First-principles data

TiN(111), with a full layer of O in the places of the next N, and H on one O in three, C atom (bonded to 3 H and Ga; one of 3 alike) of intact adsorbed GaMe3, coverage 1.08 per nm²
functional: PBEsol ΔSCF on r²SCAN+rVV10 geometries
remark: not checked against measurements; an idealized termination; the hole is probably overscreened in this small cell
C 1s core-level shift (CLS) referenced to C with 3 H and one Ga as bonded neighbors in the free TMGa molecule, corrected by adding the work function of the adsorbate-free surface: -2.03 eV

bare AlN(10-10), C atom (in C3H9Si; bonded to 3 H and Si; one of 2 alike) of reacted SiMe4 (split into C3H9Si (on Al and N) and CH3 (on Al)), coverage 1.08 per nm²
functional: PBEsol ΔSCF on r²SCAN+rVV10 geometries
remark: not checked against measurements; other products may be lower
core-level C 1s binding-energy shift (relative to C bonded to 3 H and Si in gaseous SiMe4): -0.76 eV

(2×2)-O/Ru(0001) (0.25 ML, hcp hollow), C atom (in CH3In; bonded to 3 H and In) of reacted InMe3 (split into CH3In (on Ru) and 2 × CH3 (on Ru)), adsorbed at an areal density of 0.99/nm²
functional: r²SCAN ΔSCF on r²SCAN+rVV10 geometries
remark: not checked against measurements; other products may be lower
work-function-corrected C 1s BE shift (adsorbate-free surface Φ added) relative to C coordinated to 3 H and one In in trimethylindium (TMI) vapor: -0.37 eV
initial-state part of the C 1s shift (relative to C bonded to 3 H and In in gaseous InMe3, after adding the adsorbate-free surface's work function): 1.65 eV
final-state (screening) part of the C 1s shift (relative to C bonded to 3 H and In in gaseous InMe3, after adding the adsorbate-free surface's work function): -2.02 eV

bare amorphous InGaZnO<sub>4</sub> substrate, C atom (bonded to H, 2 C and Pt, and to Zn of the surface) of intact adsorbed Pt(MeCp)Me3, adsorbed at an areal density of 0.86/nm²
functional: HSE06 ΔSCF on r²SCAN+rVV10 geometries
remark: not checked against measurements; one small patch, and a learned potential made the glass
core-level C 1s binding-energy shift (relative to C bonded to H, 2 C and Pt in gaseous Pt(MeCp)Me3, 1.41, 1.43 and 2.33 Å from its heavy neighbours): 0.57 eV